Simulation summary

We ran r2SCAN+rVV10 on Er-doped monoclinic ZrO$_{2}$ (P21/c) with Er on 6.25% of cation sites and charge-compensating vacancies on 1.56% of O sites (+2% biaxial strain relative to the polar phase's (001) plane, lowest-energy orientation for this phase, one Zr$_{30}$Er$_{2}$O$_{63}$ SQS cell) and found that its mean Born effective charge on Er atoms is 3.89 e, its mean Born effective charge on Zr atoms is 5.26 e and its mean Born effective charge on O atoms is -2.63 e.